formula  symmetry  method  result  experimental value
BaMg2S3  Immm  r2SCAN  high-frequency dielectric constant 4.64  -
KNdO2  R-3m  r2SCANh  high-frequency dielectric constant 3.37; lowest Γ-point optical vibrational wavenumber 96 cm⁻¹; highest Γ-point phonon frequency including LO–TO splitting 509 cm⁻¹  -
TiSnO4  Cmmm, orthorhombic  HSE06  high-frequency dielectric constant 4.76; lowest Γ-point optical vibrational wavenumber -106 cm⁻¹; highest Γ-point phonon frequency including LO–TO splitting 821 cm⁻¹  -
Ca2NiWO6  P2_1/c, monoclinic  HSE06, on the structure from r2SCAN+U  high-frequency dielectric constant 4.40  -
CuMo2O7  P2/c, monoclinic  HSE06, on the structure from r2SCAN+U  high-frequency dielectric constant 3.61  -
MgScAlO4  R3m, rhombohedral  HSE06  high-frequency dielectric constant 3.25; lowest Γ-point optical vibrational wavenumber 149 cm⁻¹; highest Γ-point phonon frequency including LO–TO splitting 819 cm⁻¹  -
BaMg3GeN4  Cm, monoclinic  r2SCANh  high-frequency dielectric constant 5.27; lowest Γ-point optical vibrational wavenumber 91 cm⁻¹; highest Γ-point phonon frequency including LO–TO splitting 787 cm⁻¹  -
wurtzite-stannite Li2CdGeS4  -  r2SCANh  high-frequency dielectric constant 4.39; lowest Γ-point optical vibrational wavenumber 49 cm⁻¹; highest Γ-point phonon frequency including LO–TO splitting 444 cm⁻¹  -
CuScS2  P3m1, trigonal  r2SCANh  high-frequency dielectric constant 8.13; lowest Γ-point optical vibrational wavenumber 98 cm⁻¹; highest Γ-point phonon frequency including LO–TO splitting 403 cm⁻¹  -
Magnéli phase tetravanadium heptoxide  -  PBEsol+U  high-frequency dielectric constant 12.34; lowest optical phonon frequency 158 cm⁻¹; highest Γ-point phonon frequency including LO–TO splitting 724 cm⁻¹; refractive index for light polarised along the slowest principal axis 4.00; maximum principal value of the vanadium Born effective charge tensor 6.44 e  -
Cs2Ba(TeO3)2  R-3m, rhombohedral  r2SCAN  high-frequency dielectric constant 3.02; lowest Γ-point optical vibrational wavenumber 32 cm⁻¹; highest Γ-point phonon frequency including LO–TO splitting 764 cm⁻¹  -
CuBSeS  Cc  r2SCANh  high-frequency dielectric constant 7.66; lowest Γ-point optical vibrational wavenumber 89 cm⁻¹; highest Γ-point phonon frequency including LO–TO splitting 668 cm⁻¹  -
zirconia  Pca2_1, orthorhombic  r2SCAN  high-frequency dielectric constant 5.04; lowest Γ-point optical vibrational wavenumber 121 cm⁻¹; highest Γ-point phonon frequency including LO–TO splitting 792 cm⁻¹; mean wavenumber of the polar vibrational modes 219 cm⁻¹  ZrO2 (phase not stated): electronic permittivity = 4.8 (refractive index squared)
PbNd2Si2Se8  Cc, monoclinic  r2SCAN  high-frequency dielectric constant 7.22  -
dibarium trisilicate  P2_1/c, monoclinic  r2SCAN0  high-frequency dielectric constant 2.54; lowest Γ-point optical vibrational wavenumber 51 cm⁻¹; highest Γ-point phonon frequency including LO–TO splitting 1199 cm⁻¹  -
MgGaF5  C2/c  r2SCAN0  high-frequency dielectric constant 1.96; lowest Γ-point optical vibrational wavenumber -51 cm⁻¹; highest Γ-point phonon frequency including LO–TO splitting 756 cm⁻¹  -